Simulation summary

## Hf₃Ti₃CoSb₂ (space group P6̄2m)
DFT-PBEsol results
volume: 18.5 Å³/atom

## In4GaAl2As7 (space group R3m)
B3PW91 results
calculated widest gap near the Fermi level: 1.053 eV
calculated gap between filled and empty levels: 1.053 eV

## FeBi₂F₈ (space group C2/m)
r2SCAN+rVV10 results
largest spin moment on one atom: 3.523 μB

## Ag₅CuSn₂ (space group Fmm2)
OFR2 results
density of states within about 0.4 eV of the Fermi level: 0.275 states/eV per atom

## Cd₃ZnS₃Se (space group Cm), (010) face, 8.1 Å thick film
r2SCAN+D3(BJ) results
electron affinity: 3.96 eV

## Au₄Si (space group C222₁), (001) face, 11.7 Å thick film
DFT-HSE06 results
calculated band gap: 0.00 eV

## Y₅RhPd₄ (space group P4/mmm), (101) face, 13.5 Å thick film
vdW-DF3-opt2 results
density of states within about 0.2 eV of the Fermi level: 0.579 states/eV per atom

## TiTaNi₂AlSi₃ (space group Pmm2)
MACE-MPA-0 (machine-learned potential) results
volume: 13.6 Å³/atom